Within DFT-PBEsol, Na3LiS6 [Cm] is found to have an average distance between Na and its 8 nearest neighbours of 2.989 angstrom and an average distance between Li and its 8 nearest neighbours of 2.884 angstrom. Within DFT-PBEsol, Li₃NaS₆ [Cm] is found to have an average distance between Na and its 8 nearest neighbours of 2.993 angstrom and an average distance between Li and its 8 nearest neighbours of 2.845 angstrom.